Computed values

Calculations on a neutral Ta vacancy (V_Ta) in tetragonal IrNb2Ta (P4_2/mmc) (32 atoms per supercell) with GGA-PBEsol yield a density of states N(E) averaged over approximately EF ± 0.4 eV of 0.746 states/eV per atom.
With OFR2, we obtain for Zr3Pd4P4 (Immm) a density of states N(E) averaged over approximately EF ± 0.4 eV of 0.391 states/eV per atom.
Calculations on W-site Nb (Nb_W) in cubic RuW3 (Pm-3n) (1/24 substitution) with DFT-LDA yield a density of states N(E) averaged over approximately EF ± 0.4 eV of 0.962 states/eV per atom.
Calculations on Sc-site Bi (Bi_Sc) in CrB-type ScSi (x_Bi = 7.14%) with GGA-PBEsol yield a density of states N(E) averaged over approximately EF ± 0.4 eV of 0.519 states/eV per atom.
Calculations on Ge-site Ga (Ga_Ge) in hexagonal Ca2Cu3Ge (P6_3/mmc) (1/6 substitution) with HISS yield a density of states N(E) averaged over approximately EF ± 0.4 eV of 0.309 states/eV per atom.
With HISS+SOC, we obtain for Al-site Na (Na_Al) in AlNTi2 MAX phase (1/8 substitution) a density of states N(E) averaged over approximately EF ± 0.4 eV of 0.339 states/eV per atom.
Calculations on Te-site P (P_Te) (next to 3 Re) in rhombohedral Re3S4TaTe4 (R3m) (1/16 substitution) with BEEF-vdW yield a density of states N(E) averaged over approximately EF ± 0.4 eV of 0.403 states/eV per atom.
With rVV10, we obtain for tetragonal MgPt2W (P4/mmm) a density of states N(E) averaged over approximately EF ± 0.4 eV of 0.501 states/eV per atom.
Calculations on Ta3Mo3C4 (P4mm) with SOGGA yield a density of states N(E) averaged over approximately EF ± 0.4 eV of 0.521 states/eV per atom.
With HISS, we obtain for a neutral Ti-on-Pd antisite in Ti5Pd (P4/mmm) (24-atom cell) a density of states N(E) averaged over approximately EF ± 0.4 eV of 0.899 states/eV per atom.
Calculations on a neutral B vacancy (V_B) (site 4 of 6) in orthorhombic B20Na3 (Cmmm) (46 atoms per supercell) with DFT-LDA yield a density of states N(E) averaged over approximately EF ± 0.4 eV of 0.072 states/eV per atom.
With HSE, we obtain for neutral Mg on the Pt site (Mg_Pt) in tetragonal Al5MgPt (P4/mmm) (28 atoms per supercell) a density of states N(E) averaged over approximately EF ± 0.4 eV of 0.292 states/eV per atom.
With r²SCAN, we obtain for N-site S (S_N) (site 2 of 3) in rhombohedral Hf3N7Zr4 (R3) (1/14 substitution) a density of states N(E) averaged over approximately EF ± 0.4 eV of 0.331 states/eV per atom.
Calculations on a neutral C vacancy (site 3 of 3) in NbSi4C5 (I-4m2) (50-atom cell) with GGA-PBEsol yield a density of states N(E) averaged over approximately EF ± 0.4 eV of 0.197 states/eV per atom.
With HSE, we obtain for Al-site Ga (Ga_Al) (site 6 of 6) in trigonal Al6Cu2NiPt (P3m1) (1/24 substitution) (remark: doubtful) a density of states N(E) averaged over approximately EF ± 0.4 eV of 0.152 states/eV per atom.
Calculations on Ti2Pt2S5O3 (Cm) with r²SCAN yield a density of states N(E) averaged over approximately EF ± 0.4 eV of 0.152 states/eV per atom.
With HSE, we obtain for Zn-site Al (Al_Zn) in hexagonal BaPtZn (P6_3/mmc) (x_Al = 25%) a density of states N(E) averaged over approximately EF ± 0.4 eV of 0.440 states/eV per atom.
With r²SCAN, we obtain for tetragonal CrPPd5 (P4/mmm) a density of states N(E) averaged over approximately EF ± 0.4 eV of 0.601 states/eV per atom, a spin polarisation in the vicinity of the Fermi level of 64.14 % and a maximum site-projected spin moment of 3.571 μB.
Calculations on TiTa3NbC5 (Cm) with GGA-PBEsol yield a density of states N(E) averaged over approximately EF ± 0.4 eV of 0.301 states/eV per atom.
With HSE, we obtain for S-site Se (Se_S) in cubic Cu3S4Ti (P-43m) (1/16 substitution) a density of states N(E) averaged over approximately EF ± 0.4 eV of 0.597 states/eV per atom.
Calculations on Ga substituting for Pd in PdNb2S4Se2 (C2/m) (1 in 5) with r2SCAN+D3(BJ) yield a density of states N(E) averaged over approximately EF ± 0.4 eV of 0.152 states/eV per atom.
Calculations on rhombohedral Ag2Mg4Pd (R-3m) with rev-vdW-DF2 yield a density of states N(E) averaged over approximately EF ± 0.4 eV of 0.329 states/eV per atom.
With HSE12, we obtain for a neutral Sb self-interstitial (Sb_i) in rhombohedral SSbTi2 (R3m) (52 atoms per supercell) a density of states N(E) averaged over approximately EF ± 0.4 eV of 0.509 states/eV per atom.
Calculations on cubic AlPt2 (Fm-3m) with SCAN+rVV10 yield a density of states N(E) averaged over approximately EF ± 0.4 eV of 0.294 states/eV per atom.